Computed values

crystal  space group  system  functional  remark  result
Mo  Im-3m  Si on Mo's site  PBEsol on r2SCAN geometries  not checked against measurements  solution energy (against bulk Si) -0.77 eV
decomposition SiFCH3* → SiCH3* + F* over Si-terminated PtSi(011), indexed with b < a < c  -  -  harmonic transition-state theory on rev-vdW-DF2  this method missed its lab check on barriers  log10 of the forward rate constant in s⁻¹ (200 °C) 7.9; log10 of the forward rate constant in s⁻¹ (300 °C) 8.6; log10 of the forward rate constant in s⁻¹ (400 °C) 9.1; log10 of the backward rate constant in s⁻¹ (300 °C, per site at unit coverages) 4.7
adsorbed CH2CNC on Ru(10-15)  -  -  RPBE//rev-vdW-DF2  the same calculation in rev-vdW-DF2 missed its lab check  formation energy (against CH4(g), NH3(g) and H2(g)) 4.64 eV
4H-carborundum  -  W_i center  r2SCAN with HSE06 band edges  a lower state may be missing; such peaks were too low in GaN  emission peak if radiative (electron capture at charge +2) 1.33 eV
hexagonal gallium mononitride  P63mc  γ-line for a rigid shift of 1/3[1-100] on the (0001) plane, glide set, electron-doped to 10×10²⁰ e⁻/cm³  PBEsol on r2SCAN geometries  not checked against measurements  unstable stacking fault energy (relaxed only along the normal) 1805 mJ/m²; fault energy after the whole slip (relaxed only along the normal) 27.2 mJ/m²
gaseous PdOBr⁻  -  triplet, anion of: bromooxopalladium  B2GP-PLYP-D3(BJ)//ωB97X-D3(BJ)  the singlet is spin-contaminated, so the true gap is probably about twice this  electronic energy of the singlet relative to the triplet 0.85 eV
interstitial hydrogen in amorphous indium gallium oxide (In:Ga = 1:5)  -  -  HISS  a learned potential made the glass; leaves out levels buried in the valence band  standard deviation over sites of the filled Kohn-Sham level of H (charge -1) 0.24 eV
amorphous In-Ga-Zn oxide (In:Ga:Zn = 3:1:2)  -  O atom (neighbours Ga at 1.91 Å (which has 4 O), Zn at 2.00 Å (4 O), Zn at 2.07 Å (4 O), In at 2.27 Å (5 O)), defect-free, quenched sample 3, rearranged to a lower form, 1 eV broadening, energy scale calibrated to ZnO's measured peak  r2SCAN with half a core hole  such values missed their lab check; a learned potential made the glass  onset of the O K-edge absorption (where the cross-section reaches 0.25 Mb) 532.17 eV; centroid of the O K-edge absorption (over 528 to 548 eV) 538.53 eV; peak energy of the O K-edge absorption (1st of 2 peaks) 534.3 eV; peak energy of the O K-edge absorption (2nd of 2 peaks) 537.0 eV